Simulation summary

| Formula | Case | Theory | Remark | O 1s binding energy shift without final-state effects, relative to the O average in the defect-free film [eV] | Initial-state O 1s core-level binding energy shift relative to the same atom in the defect-free structure [eV] |
|---|---|---|---|---|---|
| amorphous InGaZnO4 (cooled at 270 K/ps) | O atom (bonded to 2 In and 1 Zn; 3.75 Å from the defect) at interstitial H (charge +1; as a hydroxyl; nearest metals Ga at 2.3 Å, Zn at 2.5 Å, Zn at 2.6 Å, Ga at 2.6 Å and Zn at 2.8 Å) | r2SCAN meta-GGA | not checked against measurements; a learned potential made the glass; includes a lasting rearrangement of the glass; without the cell's charged background, about 0.2 eV higher per unit of positive charge; with the core hole its sign may differ | 0.21 | 0.07 |